Simulation summary

According to rev-vdW-DF2, the band of the Si-O stretch of OH bonded to Si (mixed with the Si-O stretch of O bonded to Ru and Si; the higher in wavenumber of 2 such; one mode per cell) at the reacting site before the step O-H* + O-Ru(EtCp)* → (O)2Ru* + EtCpH (earlier: Ru(EtCp)(dmpd) binds at O-H and loses dmpd as Hdmpd; dmpd = 2,4-dimethylpentadienyl) on amorphous SiO2 surface model (OH coverage = 4.1 nm⁻²) (1.5 nm² supercell) (remark: such values missed their lab check in r2SCAN+rVV10; one small patch, and a learned potential made the glass) has a harmonic wavenumber of 1035 cm-1.